First-principles data

compound & case & functional & remark & quadrupole coupling C_Q of ¹¹⁵In [MHz] \\
\hline
amorphous InGaZnO$_4$ generated with a cooling rate of 3 K/ps & In atom (bonded to 5 O; 3.30 Å from the defect) at interstitial H (charge +1; as a hydroxyl; nearest metals Ga at 2.5 Å, Zn at 2.7 Å, Zn at 2.7 Å, In at 2.8 Å and Zn at 2.8 Å) & LAK on r²SCAN geometries & such values missed their lab check, which had only other elements; a learned potential made the glass & 137 \\
glassy In$_2$O$_3$ & In atom (bonded to 6 O; 2.67 Å from the defect) at interstitial H (charge +1; as a hydroxyl; nearest metals In at 2.5 Å, In at 2.6 Å, In at 2.7 Å, In at 2.8 Å and In at 3.0 Å) & HSE06 on r²SCAN geometries & such values missed their lab check, which had only other elements; a learned potential made the glass; the sign means little, as η is near 1 & -167 \\